Crystal & Case & Functional & Remark & log10 k_des (s⁻¹) at 200 °C & log10 k_des (s⁻¹) at 300 °C & log10 k_des (s⁻¹) at 400 °C \\
\hline
AlCl adsorbed on Mo(110) & - & detailed balance with unit sticking on rev-vdW-DF2 & this method missed its lab check on binding energies; some starts fell apart, so it may be short-lived & -12.5 & -7.7 & -4.3 \\
MoOBr4* on the Mo/N-terminated β-Mo2N(001) surface & - & detailed balance with unit sticking on optB88-vdW//rev-vdW-DF2 & the same calculation in rev-vdW-DF2 missed its lab check on binding energies & -49.9 & -38.1 & -29.8 \\
BCl3 adsorbed on the W (110) facet & - & detailed balance with unit sticking on rev-vdW-DF2 & this method missed its lab check on binding energies & -5.0 & -1.3 & 1.3 \\
Al(Me-amd)(C2H5)2 adsorbed on Al-terminated θ-CuAl2(001) & Me-amd: N,N'-dimethylacetamidinate & detailed balance with unit sticking on optB88-vdW//rev-vdW-DF2 & the same calculation in rev-vdW-DF2 missed its lab check on binding energies & 1.7 & 5.2 & 7.7 \\
cyclo[C(CHCH2)CHCHCHCHCH] adsorbed on Ru(10-11) & - & detailed balance with unit sticking on r2SCAN+rVV10//rev-vdW-DF2 & the same calculation in rev-vdW-DF2 missed its lab check on binding energies & -29.2 & -20.6 & -14.7 \\
CH3C(CH2)CH3 adsorbed on Al-terminated Al3Ti(110) & - & detailed balance with unit sticking on rev-vdW-DF2 & this method missed its lab check on binding energies & 10.8 & 11.6 & 12.1 \\
Al(CH3CH(CH2)CH3)Br2 adsorbed on Al-terminated Al3Ta(110) & - & detailed balance with unit sticking on rev-vdW-DF2 & this method missed its lab check on binding energies & -4.8 & -0.8 & 1.9 \\
atomic Cl adsorbed on Si-terminated tetragonal WSi2(112) & - & detailed balance with unit sticking on r2SCAN+rVV10//rev-vdW-DF2 & the same calculation in rev-vdW-DF2 missed its lab check on binding energies & -27.3 & -20.1 & -15.0 \\
RuH2(PF3)4 adsorbed on Ru/Si-terminated CsCl-type RuSi(110) & - & detailed balance with unit sticking on r2SCAN+rVV10//rev-vdW-DF2 & the same calculation in rev-vdW-DF2 missed its lab check on binding energies & 7.0 & 9.1 & 10.5 \\
CH3Cl adsorbed on the Ni (111) facet & - & detailed balance with unit sticking on optB88-vdW//rev-vdW-DF2 & the same calculation in rev-vdW-DF2 missed its lab check on binding energies & 9.9 & 10.7 & 11.2 \\
TaI4(ads) on nitrogen-terminated ε-TaN(10-11) & - & detailed balance with unit sticking on optB88-vdW//rev-vdW-DF2 & the same calculation in rev-vdW-DF2 missed its lab check on binding energies; some starts fell apart, so it may be short-lived & -39.4 & -29.4 & -22.4 \\
adsorbed HN(CH3)2 on the Mo–Si-terminated t-MoSi2(110) surface (t = tetragonal) & - & detailed balance with unit sticking on r2SCAN+rVV10//rev-vdW-DF2 & the same calculation in rev-vdW-DF2 missed its lab check on binding energies & 2.9 & 5.3 & 7.0 \\
Zn(C2H5)(acac) adsorbed on the Ir(111) surface & acac: acetylacetonate & detailed balance with unit sticking on rev-vdW-DF2 & this method missed its lab check on binding energies & -6.4 & -1.7 & 1.6 \\
HI adsorbed on the Al/Co termination of CoAl(110) & - & detailed balance with unit sticking on rev-vdW-DF2 & this method missed its lab check on binding energies & 8.3 & 9.4 & 10.1 \\
Al(C2H5)Cl2 adsorbed on the Al/Ni termination of NiAl(110) & - & detailed balance with unit sticking on rev-vdW-DF2 & this method missed its lab check on binding energies & 0.6 & 3.5 & 5.5 \\
TiCpCl3 adsorbed on Si-terminated TiSi(210) (axes b < c < a) & - & detailed balance with unit sticking on rev-vdW-DF2 & this method missed its lab check on binding energies & -3.1 & 0.6 & 3.1 \\
HI adsorbed on the Al/Ir termination of IrAl(110) & - & detailed balance with unit sticking on optB88-vdW//rev-vdW-DF2 & the same calculation in rev-vdW-DF2 missed its lab check on binding energies & 9.1 & 10.0 & 10.7 \\
Al(C2H5)2(MeCp) adsorbed on Al/Sc-terminated Al3Sc(111) & - & detailed balance with unit sticking on r2SCAN+rVV10//rev-vdW-DF2 & the same calculation in rev-vdW-DF2 missed its lab check on binding energies & 1.5 & 4.5 & 6.6 \\
CH3CH2CH3 on MnP-type RhSi(011), Si-terminated, in the b < a < c axis setting & - & detailed balance with unit sticking on rev-vdW-DF2 & this method missed its lab check on binding energies & 11.6 & 12.1 & 12.4 \\
SiF2 adsorbed on the Co/Si termination of CoSi(100) & - & detailed balance with unit sticking on rev-vdW-DF2 & this method missed its lab check on binding energies & -5.5 & -1.7 & 0.9 \\
C2H4 on δ-Ni2Si(100), Ni-terminated, in the b < a < c axis setting & - & detailed balance with unit sticking on rev-vdW-DF2 & this method missed its lab check on binding energies & 2.3 & 4.6 & 6.2 \\
Al(CH3)2Cl surface species on a RuAl(100) slab with aluminum termination & - & detailed balance with unit sticking on optB88-vdW//rev-vdW-DF2 & the same calculation in rev-vdW-DF2 missed its lab check on binding energies & 0.3 & 3.4 & 5.6 \\
Al(CH3)2Cl adsorbed on the Cu (111) facet & - & detailed balance with unit sticking on r2SCAN+rVV10//rev-vdW-DF2 & the same calculation in rev-vdW-DF2 missed its lab check on binding energies & 3.1 & 5.5 & 7.1 \\
CH2CO surface species on a CoSi2(111) slab with silicon termination & - & detailed balance with unit sticking on RPBE//rev-vdW-DF2 & the same calculation in rev-vdW-DF2 missed its lab check on binding energies & 9.3 & 10.8 & 11.9 \\